DFT results

Ca2NiZn7 (C222), Ag_Zn center (site 2 of 5), 1 in 21 / MS0 (remark: doubtful: it includes the strain energy of another functional's geometry) / ΔE_sub: 0.14 eV
CsAgCdTe2 (I-4m2), Zn_Cd center, 1 in 5 / HSE06 / theoretical largest spacing between adjacent energy levels near the Fermi level: 1.750 eV / theoretical energy of the lowest unoccupied state relative to the highest occupied state: 1.750 eV
CuCdHgAlSe4 (I-4) / r2SCAN / elastic-constant Debye temperature TD: 215.8 K
Mo2Si (I4/mcm) / HISS / density of electronic states g(E) within roughly 0.4 eV on either side of the Fermi level: 0.535 states/eV per atom
LaAgCuGe2 (100) surface (I-4m2), 6.4 Å film / HSE06 / work function φ: 3.90 eV
Sn2Ge3SeTe4 (R3m) / PBEsol / C33: 54.08 GPa / C44: 36.81 GPa / νH: 0.226 / vL (polycrystal): 3.582 km/s / shear sound speed (polycrystalline): 2.131 km/s / elastic-constant Debye temperature TD: 233.6 K
Y2Pt4GeSi3 (P-4m2), neutral Y_Pt center (site 1 of 3), 30-atom cell / SCAN+rVV10 / density of electronic states g(E) within roughly 0.4 eV on either side of the Fermi level: 0.371 states/eV per atom
platinum sesquisulfide (Pt2S3) (R-3m), neutral V_S center (site 3 of 3), 40-atom cell, Pt-rich / HSE06 (remark: doubtful: it includes the strain energy of another functional's geometry) / E_form: 0.39 eV
YIrZn (P31m), Sc_Y center, 1 in 9 / LDA / density of electronic states g(E) within roughly 0.4 eV on either side of the Fermi level: 0.473 states/eV per atom
V3Ag2SbS6 (P31m), P_S center (3-fold site), 1 in 18 / r2SCAN / ΔE_sub: 1.34 eV
magnesium orthovanadate (Mg3V2O8) (R-3m) / PBEsol / E_form: -2.63 eV/atom
AgGa2AsSe2 (100) surface (I-4m2), 10.0 Å film / PBEsol / specific surface energy: 0.48 J/m2